[WC] KLaNb2Se6 (P4/mmm) (remark: doubtful: it includes the strain energy of another functional's geometry): formation energy = -0.99 eV/atom
[DFT-PBEsol] HfTiN (Cmmm, no. 65): lattice constant a = 6.957 Å, lattice constant b = 7.474 Å, lattice constant c = 3.119 Å, density = 9.844 g/cm³, mean distance to the nearest neighbour = 2.119 Å, shortest distance from Ti to its first shell of neighbours = 2.085 Å
[DFT-PBE] YScO3 (R32): formation energy = -3.49 eV/atom
[r²SCAN+rVV10] PdAg3 (P-6m2): elastic constant C13 = 83.88 GPa, elastic constant C33 = 210.2 GPa, elastic constant C44 = 30.42 GPa, Poisson's ratio (Hill average) = 0.357, longitudinal speed of sound in a polycrystal = 4.111 km/s, transverse speed of sound in a polycrystal = 1.936 km/s